{"compound": "La3BiO3", "space_group": "C2/m", "method": "DFT (PBEsol)", "Voigt–Reuss–Hill shear modulus [GPa]": 34.66, "Young's modulus (Voigt–Reuss–Hill average) [GPa]": 91.46, "VRH Poisson's ratio": 0.319}
{"compound": "wolframite-type magnesium tungstate", "space_group": "P2/c", "system": "iridium substitutional on tungsten (Ir_{W}), 1 in 8", "method": "r2SCAN+D3(BJ)-ATM", "remark": "doubtful: differences from other cells or methods may come from unequal k-meshes, smearings or other settings", "maximum local spin moment [Bohr magnetons]": 1.184}
{"compound": "hexagonal PdAg3", "space_group": "P6_3/mmc", "system": "platinum substitutional on silver (Pt_{Ag}), 1 in 18", "method": "PET-OMat-S (machine-learned potential)", "energy of substitution [eV]": 0.16}
{"compound": "tetragonal YCuOSe", "space_group": "P4/nmm", "system": "(100) surface, 7.7 Å film", "method": "HSE06 hybrid DFT", "computed Eg (direct) [eV]": 1.906, "expt.": "bulk YCuOSe (P4/nmm): optical gap 2.58 eV (polycrystal, bulk)"}